compound  case  theory  remark  result
bare TiN(100)  reaction Ru(C6H6)(chd) → Ru(chd)* + C6H6* (Ru(C6H6)(chd) = (benzene)(1,3-cyclohexadiene)ruthenium) at a full inhibitor layer of acetylacetone (enol) (bound by Hacac → C5H7O2* + ½ H2; 3.4 per nm²), less one molecule per cell,, 1.78 nm² cell, gas at 10 Pa  transition-state theory on optB88-vdW//r²SCAN+rVV10  not checked against measurements; from a constrained structure, not a true saddle; with estimated vibrations  log10 of the reverse rate constant in s⁻¹ (250 °C) 6.6
bare W(110)  reaction Mo(PhEt)2 → C16H19Mo* + H* (by C-H scission; Mo(PhEt)2 = bis(ethylbenzene)molybdenum) at a full inhibitor layer of trimethoxy(propyl)silane (bound by Si(nPr)(OMe)3 → SiC5H13O2* + CH2O* + ½ H2; 2.0 per nm²), less one molecule per cell,, 1.48 nm² cell, gas at 10 Pa  transition-state theory on optB88-vdW//r²SCAN+rVV10  not checked against measurements; from a constrained structure, not a true saddle; the reference layer relaxed to a lower form; with estimated vibrations  log10 of the reverse rate constant in s⁻¹ (250 °C) 7.6; log10 of the reaction probability per collision (250 °C) 0.0